Simulation summary

a bilayer of α-In2Se3-type In2Te3 (fourfold side down) sliding from AbBcA BaAcB to AbBcA CbBaC stacking, sites lettered from the bottom, anions in capitals; rev-vdW-DF2 (remark: not checked against measurements; rough, as the gap is nearly or fully closed; a layer's own planes slip at some shifts, so it may keep its form only by symmetry; sensitive to the choice of valence shells); interlayer binding energy (in AbBcA CbBaC stacking): 17.41 meV/Å²; peak interlayer shear stress (out of AbBcA CbBaC stacking): 398 MPa
bilayer of GaSe-type GaInSe2 (Se-Ga-In-Se from the bottom) sliding from AbbA BaaB to AbbA CbbC stacking, sites lettered from the bottom, anions in capitals; optB86b-vdW (remark: not checked against measurements; sensitive to the choice of valence shells); interlayer binding energy (in AbbA CbbC stacking): 18.88 meV/Å²; interlayer sliding barrier from the AbbA CbbC stacking: 18.80 meV per unit cell; sliding barrier per area (out of AbbA CbbC stacking): 1.432 meV/Å²; ΔEs per unit cell, starting from AbbA BaaB stacking: 14.31 meV per unit cell; peak interlayer shear stress (out of AbbA CbbC stacking): 324 MPa